Simulation summary

NaGaSe<sub>2</sub> (I4/mcm, No. 140)
functional: DD-RSH-CAM
calculated band gap: 3.10 eV

RbZnSb (F-43m)
functional: WC
calculated band gap: 0.00 eV

CsNaS (P-6m2, No. 187)
functional: DD-PBE0
calculated band gap: 3.59 eV

Ge<sub>6</sub>SiC (P3m1, No. 156), +1.5% biaxial strain in the (0001) plane
functional: HSE
calculated band gap: 0.00 eV

KYSe2 (R3m)
functional: TASK
calculated band gap: 3.31 eV

Y<sub>3</sub>ScS<sub>6</sub> (Cm, No. 8)
functional: DD-r2SCANH
calculated band gap: 3.23 eV

InAl<sub>2</sub>PAs<sub>2</sub> (P3m1, No. 156), +2% uniaxial strain along [0001], other dimensions held
functional: DD-PBE0
calculated band gap: 1.28 eV

Nb<sub>2</sub>AlSiGe (Imm2, No. 44)
functional: HSE
calculated band gap: 0.00 eV